DFT results

r2SCAN + Landauer transport predicts that the Al-terminated θ-CuAl2(110) / 3.3 Cl atoms per nm² / Al2-terminated θ-CuAl2(110) junction (listed from the bottom up, close-packed rows parallel) (remark: this method missed its lab check on sharp joins of pure metals; an idealized interface; may not be converged; a lower structure may exist) has a Sharvin-corrected specific resistance of 1.43 fΩ m², a mean electron reflection probability of 56.2 % and a ballistic Landauer conductance per unit area of 0.3925 ×10¹⁵ S/m². PBEsol + Landauer transport gives the Σ9 (552)/(-1-12)[1-10] asymmetric tilt grain boundary in CsCl-type RhAl (remark: the same calculation in r2SCAN missed its lab check on pure metals' clean boundaries) a Sharvin-corrected specific resistance of 3.70 fΩ m², a mean electron reflectivity seen from the (552) grain of 61.0 %, a mean electron reflectivity seen from the (1̄1̄2) grain of 62.0 % and a ballistic Landauer conductance per unit area of 0.1663 ×10¹⁵ S/m². PBEsol + Landauer transport predicts that the [11̄0] asymmetric tilt boundary Σ3(551̄)/(117) in BCC W (remark: the same calculation in r2SCAN missed its lab check) has a Sharvin-corrected specific resistance of 1.44 fΩ m², a mean electron reflectivity seen from the (551̄) grain of 55.5 %, a mean electron reflectivity seen from the (117) grain of 58.7 % and a ballistic Landauer conductance per unit area of 0.3968 ×10¹⁵ S/m². r2SCAN + Landauer transport gives the L12 Al3Sc(111) / 4 atomic planes of hcp Ti(0001) / L12 Al3Sc(111) junction (listed from the bottom up, matched at 1:4:1 surface cells, strained by up to 1%, close-packed rows parallel, the two leads aligned) (remark: this method missed its lab check on sharp joins of pure metals; an idealized interface) a Sharvin-corrected specific resistance of 6.50 fΩ m², a mean electron reflection probability of 77.9 % and a ballistic Landauer conductance per unit area of 0.1198 ×10¹⁵ S/m².